Computed values

Within rev-vdW-DF2, a neutral Sc vacancy in Sc2SbBi (space group R-3m) (28-atom cell) is found to have a N(E) within ~0.4 eV of EF of 0.344 states/eV per atom. Br substituting for I (2-fold site) in PoI4 (space group P-1) (1 in 24) was studied in HSE06+D3(BJ), where its computed largest energy gap near the Fermi level equals 2.351 eV and its computed energy gap between occupied and unoccupied states equals 2.351 eV. Substitutional Sn on the In site in ZrIr2In (space group I4/mmm) (1 of 8 replaced) was studied in mBEEF, where its N(E) within ~0.4 eV of EF equals 0.256 states/eV per atom. Within MACE-MPA-0 (machine-learned potential), substitutional Sb on the Ga site (site 1 of 2) in hexagonal gallium(III) sulfide (space group P61) (1 of 12 replaced) is found to have an energy of substitution of 1.9 eV. RbKMg2BiSb (space group Imm2) was studied in r2SCAN, where its bulk modulus B0 equals 22 GPa. Within PBEsol, Cd4SnSe5 (1 0 0) (space group I4/mmm) (4.0 Å slab) is found to have an ionisation energy of 5.2 eV. Within PBEsol, a neutral Al vacancy in SnAl2O4 (space group Ama2) (42-atom cell, from the pure elements) is found to have a defect formation energy of 8.7 eV. Within sX-LDA, CsHSe (space group R3m) is found to have a CBM effective mass of 0.33 m_0. NbPtS4 (space group P2/m) was studied in GFN1-xTB (tight binding) (remark: doubtful: the cell and its end members may not have kept one structure), where its alloy formation enthalpy from the P-3m1 parent compounds PtS2 and NbS2 equals -107.3 meV/atom. Sn substituting for Sb in Ca3SbBr3 (space group Pm-3m) (1 in 4) was studied in TASK, where its total spin magnetic moment of the cell equals 1 Bohr magnetons and its largest local spin magnetic moment μ_spin equals 0.340 Bohr magnetons. Within PBEsol, a neutral S self-interstitial in BaScAuS3 (space group Cmcm) (supercell of 36 atoms) is found to have a largest displacement of a host atom of 0.612 Å. Hf3ZrIn3 (0001) (space group P63/m) (10.0 Å slab) was studied in PBEsol, where its surface energy per unit area equals 1.4 J/m^2. Within HISS, Ir2Ni (0 0 1) (space group Pnma) (11.8 Å slab) is found to have a N(E) within ~0.2 eV of EF of 0.870 states/eV per atom. TiNb3Al12 (space group Im-3m) was studied in HSE06 (remark: doubtful: it includes the strain energy of another functional's geometry), where its formation energy equals -0.3 eV per atom. Within r²SCAN+rVV10, substitutional N on the O site (site 1 of 4) in monazite-type lanthanum chromate(V) (1 of 16 replaced) is found to have a computed largest energy gap near the Fermi level of 1.663 eV and a computed energy gap between occupied and unoccupied states of 0.306 eV. Cs2Rb2HgBi2 (11-20) (space group R-3m) (15.9 Å slab) was studied in HSE06, where its computed VBM–CBM gap equals 0.7 eV. V5MnFe4 (1 1 0) (space group P4/mmm) (6.0 Å slab) was studied in PBEsol, where its magnetization M equals 0.0 Bohr magnetons per atom. Within PBEsol, InGa4Sb5 (1 0 0) (space group I-4) (19.6 Å slab) is found to have a computed VBM–CBM gap of 0.6 eV. Within BEEF-vdW, Mn substituting for V (site 1 of 4) in TiV8Mo3 (space group P3m1) (1 in 24) (remark: doubtful: it includes the strain energy of another functional's geometry) is found to have an energy of substitution of -0.5 eV. BaTeS (space group P21/m) was studied in HSE06+D3, where its volume equals 33 Å³/atom. Within HSE03, Mg2FeGa3 (10-10) (space group P63/mmc) (4.5 Å slab) is found to have a N(E) within ~0.2 eV of EF of 0.320 states/eV per atom and a largest local spin magnetic moment μ_spin of 3.010 Bohr magnetons. Substitutional Sb on the W site (site 2 of 2) in Nb2W2S7Te (space group P3m1) (1 of 6 replaced) was studied in PET-MAD-S 1.6 (machine-learned potential) (remark: doubtful: it includes the strain energy of another functional's geometry), where its energy of substitution equals 4.1 eV. Nb4CuGaC2 (space group P-6m2) was studied in HSE06, where its N(E) within ~0.2 eV of EF equals 0.325 states/eV per atom. Substitutional Fe on the W site in scheelite-type calcium tungstate (with 12.5% iron) was studied in r2SCAN, where its total spin magnetic moment of the cell equals 2 Bohr magnetons and its largest local spin magnetic moment μ_spin equals 1.361 Bohr magnetons.